1. hydroxylated monoclinic HfO2(-111), with 2.3 terminal OH and 2.3 bridging OH per nm², band of the O-H stretch of hydrogen-bonded OH bonded to two Hf (the lower in wavenumber of 2 such; one mode per cell) at the reacting site after the step O-H* + MoO2Cl2 → O-MoO2Cl* + HCl, 1.3 nm² cell: PBEsol (remark: not checked against measurements; the product may have lower forms) infrared band strength per cell for out-of-plane polarisation 24 km/mol
2. gaseous ZrF(NMe2)⁺, doublet, cation of: (dimethylamido)fluorozirconium: ωB97X-D3(BJ) Zr Hirshfeld charge 1.04 e, F Hirshfeld charge -0.21 e, dimethylamido ligand charge (Hirshfeld) 0.17 e, net Hirshfeld spin population at the Zr site 0.98, net Hirshfeld spin population at the F site 0.01, spin population (Hirshfeld) on N(CH3)2 0.01
3. thermal ALD of Mo on Mo(321) from Mo(N(CH3)2)4, then O2, doses: 10 Pa for 2 s then 100 Pa for 10 s, with 5 s purges: a mean-field microkinetic model on r2SCAN+rVV10//rev-vdW-DF2 (worse than guessing on published processes) (remark: this model missed its lab check; every site acts as a step edge in the model; the model has no sink for the precursor's carbon, so any that stays limits growth; no sign that the precursor is stable; saturation is unsure, as dense layers rebuild the surface) upper temperature limit of the ALD window (scanned from 50 to 400 °C) 400 °C
4. [Ag(NH3)3]⁺ in aqueous solution, distorted T-shaped, singlet: ωB97M-V/SMD//B3LYP-D4 with no outer waters highest occupied molecular orbital (HOMO) energy -8.974 eV, LUMO energy (may be a diffuse state) 0.741 eV, continuum solvation energy -214.6 kJ/mol, dipole moment relative to the centre of mass 1.23 D